Simulation summary

monoclinic IGZO (space group P2/m), Ir(Ga), Ga and Zn ordered in rows, charge +1, spin 1/2, about Cs symmetry, nucleus: In with 6 O at 2.16 to 2.23 Å, 5.0 Å from the atom with the most spin, mean of 2 alike | HSE06 (remark: the isotropic part lacks core polarization) | principal ¹¹⁵In hyperfine value (smallest in size) 3.06 MHz | principal ¹¹⁵In hyperfine value (middle in size) 3.07 MHz | principal ¹¹⁵In hyperfine value (largest in size) 3.65 MHz
bixbyite In2O3 (space group Ia-3), Ge on In's site next to interstitial F, charge +1, spin 1/2, on the In site with 6 O at a mean 2.18 Å, about C1 symmetry, nucleus: In with 6 O at 2.10 to 2.37 Å, 2.37 Å from the atom with the most spin | HSE06 (remark: a lower, rearranged state exists; the isotropic part lacks core polarization) | principal ¹¹⁵In hyperfine value (smallest in size) -33.7 MHz | principal ¹¹⁵In hyperfine value (middle in size) -33.8 MHz | principal ¹¹⁵In hyperfine value (largest in size) -38.4 MHz